Calculated properties

crystal, symmetry, system, method, remark, γ_surf [J/m2]
PbSnSe₂, "Cmmm, orthorhombic", "(001) slab, d_slab = 15.1 Å", HISS, doubtful: it includes the strain energy of another functional's geometry, 0.18
CrPt₃, "P6₃/mmc, hexagonal", "(0001) slab, d_slab = 11.2 Å", DFT-PBEsol, -, 2.04
Ca₅RhPd₄, "P4/mmm, tetragonal", "(110) slab, d_slab = 7.4 Å", DFT-r2SCAN, -, 0.92
ordered Ta₀.₅Nb₀.₅Ge₂, "C2/m, monoclinic", "(010) slab, d_slab = 10.1 Å", DFT-PBEsol, -, 2.15